LAK gives cubic Ag1 Br6 Na2 Sb1 in Fm-3m (remark: doubtful: it includes the strain energy of another functional's geometry) a formation energy of -1.1 eV per atom.

PBE+U gives monoclinic Fe1 Na2 O6 S2 in C2/m a formation energy of -1.9 eV per atom.

rSCAN gives cubic Ni2 Pd1 Sn1 in Fm-3m a formation energy of -0.2 eV per atom.

DFT-PBE gives 10H-zinc monosulfide in P63mc (remark: doubtful: it includes the strain energy of another functional's geometry) a formation energy of -0.8 eV per atom. In experiments on ZnS (F-43m), the formation enthalpy is -205.98 kJ/mol, or -1.0674 eV/atom (298 K, more stable of two crystalline forms).

DFT (LDA) gives MgZn2S3 in P3m1 a formation energy of -1.1 eV per atom.

PW91 predicts that tetragonal Ba2 O6 Sn1 Zr1 in P4/mmm has a formation energy of -2.9 eV per atom.

DFT-PBEsol predicts that η-AuSn4 in Ccce (remark: doubtful: it includes the strain energy of another functional's geometry) has a formation energy of -0.1 eV per atom. In experiments on AuSn4 (η, PtSn4 type, Aea2), the formation enthalpy is -39.5 kJ/mol.

WC gives Ni4GeSi3 in P21 (remark: doubtful: it includes the strain energy of another functional's geometry) a formation energy of -0.5 eV per atom.